{"compound": "(111) tetragonal PdRhLaGe2 surface", "space_group": "#129", "method": "r2SCAN", "work function [eV]": 3.57}